With DFT-PBE, we obtain for the (100) surface of AuCu2Sn (Ama2) (6.7 Å film) a density of states within about 0.2 eV of the Fermi energy of 0.461 states/eV per atom.
With DFT-PBEsol, we obtain for Co on the Ni site (12-fold site) in Ni₂Cu₃Al₅ (Cm) (25% Co-doped) an a of 11.78 Å, a lattice parameter b of 3.987 Å, a c lattice constant of 6.663 Å, a mean dopant-site bond length (CN = 12) of 2.556 Å and an atomic volume change ΔΩ/Ω0 of -0.158 %.